First-principles data

Q: What does optB86b-vdW on r2SCAN geometries give for Be on Ti's site in TiSi2 (space group Fddd) (rich limits set by the pure elements or spontaneous vacancies, ignoring other compounds) (remark: not checked against measurements)?
A: The heat of solution of bulk beryllium at the Ti-rich limit is 3.77 eV and the heat of solution of bulk beryllium at the Si-rich limit is 2.11 eV.